First-principles data

Calculations on H at an interstitial site paired with Ca on the Y site (H<sub>i</sub>–Ca<sub>Y</sub>) in bixbyite Y<sub>2</sub>O<sub>3</sub> (charge -1, spin 1/2, on the Y site with 6 O at a mean 2.28 Å, about C1 symmetry, nucleus: O with 4 Y at 2.26 to 2.31 Å and 1 H at 2.51 Å, 2.51 Å from the atom with the most spin) with HSE06 (remark: this charge is never the stable one) yield a p-projected spin magnetization within the atom's PAW sphere of 0.044 electrons.

Calculations on a single Sb adatom at a B step (with a triangular microfacet) of Au(111) with transition-state theory on RPBE with r2SCAN+rVV10's prefactor (remark: the same calculation in r2SCAN+rVV10 missed its lab check on barriers) yield a terrace hopping rate per path at 25 °C of 3.4e+10 s⁻¹ and a terrace hopping rate per path at 100 °C of 8e+10 s⁻¹.

Calculations on the elementary step W(CH<sub>3</sub>)<sub>6</sub>* + H* → W(CH<sub>3</sub>)<sub>5</sub>* + CH<sub>4</sub>* on W(110) with harmonic transition-state theory on r2SCAN+rVV10//rev-vdW-DF2 (remark: the same calculation in rev-vdW-DF2 missed its lab check on barriers; the path may rise further; a lower path, on which other bonds change too, may exist; only an estimate, as no saddle converged; further bonds break past the saddle) yield a log₁₀(k<sub>1</sub>/s⁻¹), forward step, per site with θ = 1 for each adsorbed reactant, T = 200 °C of 9.2, a log₁₀(k<sub>1</sub>/s⁻¹), forward step, per site with θ = 1 for each adsorbed reactant, T = 300 °C of 9.7, a log₁₀(k<sub>1</sub>/s⁻¹), forward step, per site with θ = 1 for each adsorbed reactant, T = 400 °C of 10.2 and a log10 k<sub>b</sub> (s⁻¹ per site, unit coverages) at 300 °C of -22.3.

Calculations on the reaction CoCl<sub>2</sub> + CH<sub>3</sub>CH(CH<sub>3</sub>)OH → Co(CH<sub>3</sub>CH(CH<sub>3</sub>)O)Cl + HCl in the gas phase with collision-limit rate theory on r2SCAN-D4//ωB97X-D3(BJ) (remark: the same calculation in ωB97M-V missed its lab check on rates; no saddle was found, and the real rate may be far lower) yield a log10 of an upper bound on the high-pressure-limit rate coefficient in cm³ molecule⁻¹ s⁻¹ at 100 °C of -15.9, a log10 of an upper bound on the high-pressure-limit rate coefficient in cm³ molecule⁻¹ s⁻¹ at 200 °C of -14.5, a log10 of an upper bound on the high-pressure-limit rate coefficient in cm³ molecule⁻¹ s⁻¹ at 300 °C of -13.7 and a log10 of an upper bound on the high-pressure-limit rate coefficient in cm³ molecule⁻¹ s⁻¹ at 400 °C of -13.1.

With HSE06, we obtain for Be on C's site next to a vacancy of C in C in Fd-3m (net spin 0 μB at charge 0 and 1 μB at charge -1) (remark: such energies were too low in their lab check) a vertical PL energy, conduction band electron captured by the defect at q = 0 of 3.15 eV, a vertical photoionisation energy for electron release from charge state -1 of 3.56 eV, an E<sub>em</sub> for hole capture at q = -1 (vertical, if radiative) of 1.74 eV and an E<sub>opt</sub> (vertical), hole photoionization to the valence band from charge 0 of 2.15 eV.

With r2SCAN+rVV10, we obtain for the reaction O-H* + Ti(C5Me5)(OMe)3 → O-Ti(OMe)3* + C5Me5H (first ligand exchange) on α-cristobalite SiO<sub>2</sub>(101) surface with 4.9 single silanol groups/nm² (simulation box cross-sectional area: 1.63 nm2) a net Hirshfeld charge on the reacting Ti centre at the saddle point of 0.92 e, a top of the slab's occupied states referenced to vacuum after the step once any gaseous product has left of -7.20 eV, a vacuum-referenced LUMO level of the slab after the step and desorption of any gaseous product of -2.58 eV and a shift in the cell's dipole toward the vacuum after the step and purge of any gaseous product, referenced to the pre-step surface of 0.61 e Å.

Calculations on S on the O site (S<sub>O</sub>) in C-type La<sub>2</sub>O<sub>3</sub> with r2SCAN yield a nearest-neighbour S–O distance, charge state +6 of 1.53 Å, an off-center displacement of S (charge state +6) of 2.61 Å, a nearest-neighbour S–O distance, charge state +2 of 1.71 Å, an off-center displacement of S (charge state +2) of 1.80 Å, a nearest-neighbour S–La distance, charge state 0 of 2.68 Å and an off-center displacement of S (charge state 0) of 0.47 Å.

Calculations on the reaction F* + H* → HF(g) (recombinative desorption) at facing atoms of two dimer rows (Ge-F and Ge-H) on (001)-oriented Si with an otherwise H-saturated 2×1 surface reconstruction (simulation box cross-sectional area: 2.36 nm2) with HSE06-D3(BJ)//r2SCAN+rVV10 (remark: not checked against measurements; a state with two lone dangling bonds may have a lower, spin-polarized form) yield a reaction energy to the separated products of 2.00 eV, a reaction energy to the adsorbed products, before desorption of 1.82 eV and an E<sub>des</sub> of the gas-phase product of 0.17 eV.

With PBEsol, we obtain for the band of the Si-H stretch of SiH bonded to two Ge and Si (one mode per cell) at the reacting site after the step PH3(g) → PH2* + H* (at the two atoms of one dimer (bare Si and bare Si)) on bare Si<sub>0.25</sub>Ge<sub>0.75</sub>(001)-2×1 (computational cell 2.5 nm² in area) (remark: the product may have lower forms) a harmonic vibrational frequency of 2092 cm-1.

Calculations on diffusion of subsurface O toward the Rh(100) surface (1.7 × 10¹⁴ O atoms/cm², migration from the most favorable site 2.15–4.3 Å deep to the most favorable one no deeper than 2.15 Å) with RPBE on rescaled rev-vdW-DF2 geometries (remark: not checked against measurements; the saddle leads to a state with a displaced host atom; not the effective barrier, as the route passes a lower minimum that would trap the atom) yield an energy of the saddle point relative to the starting site, without zero-point energy of 1.32 eV.

With r2SCAN, we obtain for a Ga atom (bonded to 5 O; 3.98 Å from the defect) at an O vacancy holding one H (charge +1; as H on metal; the missing O was bonded to 3 In and 1 Ga; nearest metals In at 2.1 Å, In at 2.1 Å, Ga at 2.4 Å, In at 2.6 Å and In at 3.6 Å) in amorphous In-Ga oxide (In:Ga = 3:1) (remark: such values missed their lab check; a learned potential made the glass; the sign means little, as η is near 1) a NQCC C_Q for Ga-71 of 13.4 MHz and a η (EFG) of 0.98.

With HISS, we obtain for interstitial O near the interface of amorphous SiO2 on amorphous InGaZnO4 (model 2) (4.0 Å into the amorphous InGaZnO4 from interface 2, bonded to 2 In + 1 Zn at charge +2, bonded to 2 In + 1 Zn at charge -2) (remark: one site in one model; the defect moves or rebonds away from this site; the same calculation in HSE06 missed its lab check) a U_eff (q = +1) of 0.76 eV.

With r2SCAN, we obtain for an O atom (neighbours Zn at 1.88 Å (which has 4 O), In at 2.08 Å (6 O), Zn at 2.11 Å (5 O), In at 2.40 Å (6 O); 2.57 Å from the defect) at interstitial H (charge -1; as H on metal; nearest metals Zn at 1.8 Å, In at 1.9 Å, In at 2.9 Å, In at 3.3 Å and In at 3.4 Å) in In-Ga-Zn oxide (amorphous, 10:1:1 metal atomic ratio) (remark: not checked against measurements; a learned potential made the glass; the structure isn't a minimum in HSE06; usually not the lowest form at this charge; without the cell's charged background, about 0.2 eV higher per unit of positive charge; with the core hole its sign may differ) an initial-state O 1s core-level shift (CLS) from the mean O binding energy in the defect-free film of -0.60 eV and an initial-state O 1s core-level binding energy shift relative to the same atom in the defect-free structure of -0.57 eV.

With harmonic transition-state theory on rev-vdW-DF2, we obtain for SiI<sub>2</sub>CH<sub>2</sub>CHCH<sub>2</sub>* → CH<sub>2</sub>CHCH<sub>2</sub>* + SiI<sub>2</sub>* on Co/Si-terminated CoSi<sub>2</sub>(110) (remark: this method missed its lab check on barriers; no saddle, and the path may rise further) a log10 of the forward rate coefficient in s⁻¹ at 200 °C of 2.6, a log10 of the forward rate coefficient in s⁻¹ at 300 °C of 4.7 and a log10 of the forward rate coefficient in s⁻¹ at 400 °C of 6.1.

Calculations on Ir on the Ge site (Ir<sub>Ge</sub>) in triclinic Ge<sub>4</sub>SeS<sub>3</sub> in P-1 (at the 2i position of the ordered alloy, a site surrounded by 2 S and 1 Se atoms at 2.48 Å on average) with DD-RSH-CAM yield a nearest-neighbour Ir–S distance, charge state +1 of 2.36 Å, an off-center displacement of Ir (charge state +1) of 0.90 Å, a nearest-neighbour Ir–S distance, charge state 0 of 2.35 Å, an off-center displacement of Ir (charge state 0) of 0.89 Å, a nearest-neighbour Ir–S distance, charge state -1 of 2.34 Å and an off-center displacement of Ir (charge state -1) of 0.92 Å.

Calculations on an O vacancy paired with F on the O site (V<sub>O</sub>–F<sub>O</sub>) in alpha-Al<sub>2</sub>O<sub>3</sub> in R-3c (total magnetization (μB): 1 for q = +2, 0 for q = +1) with DD-r2SCAN (remark: the pair isn't bound at some charges) yield a ΔQ in the one-dimensional configuration coordinate diagram (+2/+1) of 1.94 amu^½ Å and a maximum ionic displacement between the +2 and +1 charge states of 0.22 Å.

Calculations on a suspended (101)-oriented film, 1.17 nm in thickness, of tetragonal Ta<sub>2</sub>Si in I4/mcm (atomic layers: 18, termination: Ta on Si (both surfaces), as-cut outer layer spacing: 0.34 Å) with PBEsol on rescaled r2SCAN geometries yield an electronic density of states at the Fermi energy, N(E<sub>F</sub>) of 0.754 states/(eV atom).

Calculations on Ru(CH3)Cp(CO)2 adsorbed on Ru(0001) precovered with 6.3 CH3 per nm² (slab area 1.59 × 10⁻¹⁴ cm² per cell) with RPBE//rev-vdW-DF2 (remark: the same calculation in rev-vdW-DF2 missed its lab check on clean surfaces; the layer rearranges into a higher form than its reference, and a lower one may exist; the search may have missed a lower arrangement of the layer) yield an adsorption energy (negative values indicate binding) of 1.75 eV.

With r2SCAN+rVV10, we obtain for monoclinic (P21/c) ZrO2 with Ca on 6.25% of the cation sites and Ta on 12.5% of the cation sites (stress-free, one quasi-random Zr26Ta4Ca2O64 cell) (remark: not checked against measurements) a pseudocubic short-axis length of 5.124 Å, an intermediate edge length of the pseudocubic cell of 5.223 Å and a longest edge of the pseudocubic cell of 5.278 Å.

With r2SCAN+rVV10, we obtain for a shorted capacitor of wurtzite AlN (0001) between RuAl(110) electrodes (8 cation planes thick, CsCl-type RuAl strained to fit the film, abrupt single-domain model, polarized from bottom to top, with one N moved from the film's outermost layer into the electrode at the top interface, one per 83 Å², neutral cell, planes counted from the interface that the polarization points away from) (remark: not checked against measurements; the electrode is strained by up to 6.2%; an electrode reconstructed) a Fermi-level density of states of cation layer 1 of 0.010 per eV per cation, a Fermi-level density of states of cation layer 2 of 0.00085 per eV per cation, a Fermi-level density of states of cation layer 3 of 9e-05 per eV per cation, a Fermi-level density of states of cation layer 4 of 1.5e-05 per eV per cation, a Fermi-level density of states of cation layer 5 of 5e-05 per eV per cation and a Fermi-level density of states of cation layer 6 of 0.00036 per eV per cation.

Calculations on polar o-HfO<sub>2</sub> with 12.5% of the cations replaced by Ce (epitaxially strained to the (111) plane of the polar phase at +2% biaxial strain, in its own lowest-energy orientation, single Hf<sub>28</sub>Ce<sub>4</sub>O<sub>64</sub> SQS) with PBEsol (remark: not checked against measurements) yield an energy difference from the polar Pca2_1 film, E − E<sub>film</sub>(Pca2_1) of 0.0 meV per formula unit.

With PBEsol on HSE06 geometries, we obtain for an O vacancy paired with B on the Mg site (V<sub>O</sub>–B<sub>Mg</sub>) in cubic MgO in Fm-3m (charge +2, spin 1/2, about Cs symmetry, nucleus: O with 6 Mg at 2.08 to 2.13 Å, 3.67 Å from the atom with the most spin) an isotropic hyperfine interaction with the oxygen-17 nucleus of -15.4 MHz, a ¹⁷O dipolar hyperfine coupling T (A∥ = a<sub>iso</sub> + 2T) of -2.40 MHz, an oxygen-17 quadrupole coupling constant (QCC) of -0.60 MHz and a Voronoi atomic spin population ρ of 0.017 electrons.

Calculations on V-doped 2H-MoSe<sub>2</sub> (P63/mmc) with 4.17% of Mo sites substituted (6.7×10²⁰ cm⁻³) (non-SOC calculation, bulk layered phase, ordered array of charge-neutral dopants, undoped lattice constants from r2SCAN+rVV10) with HSE06 on r2SCAN+rVV10 geometries (remark: this method missed its lab check) yield an optical effective mass m*<sub>opt</sub> (undoped host, rigid bands, same hole concentration) of 0.911 mₑ and a rigid-band unscreened plasma energy of the pristine host at equal hole density of 1.01 eV.

With r2SCAN+rVV10, we obtain for I-adsorbed Si(100) (θ = 13.5 I/nm², clean starting surface: p(2×2), buckled dimers) (periodic surface cell, 1.18 nm² in area) (remark: a rebuilt layer, which a real surface needn't reach) an average Bader atomic charge before the modification, for lifted surface Si bonded to 3 of the added I of -0.35 e and a post-modification mean Bader charge, lifted surface Si bonded to 3 added I of 1.31 e.